| formula | case | method | remark | Gibbs energy of the reactant complex relative to the separated reactants (25 °C) [kJ/mol] | Gibbs energy of the first transition state relative to the separated reactants (Si-O forms and H transfer, 25 °C) [kJ/mol] | Gibbs energy of the intermediate relative to the separated reactants (adduct, 25 °C) [kJ/mol] | Gibbs energy of the second transition state relative to the separated reactants (Si-O breaks and 2 H transfers, 25 °C) [kJ/mol] | Gibbs energy of the product complex relative to the separated reactants (25 °C) [kJ/mol] |
|---|---|---|---|---|---|---|---|---|
| the aqueous cleavage of the Si-O bond of SiF-O at a corner of the cube Si8O12, whose other corners bear H (a cluster model of SiO2) by water (helped by H3PO4) | 3 further explicit waters, etchant at 1 mol/L, associative path | PBE0-D3(BJ)/SMD//B3LYP-D4 | this method missed its lab check | 23.3 | 71.5 | 68.1 | 69.6 | 17.0 |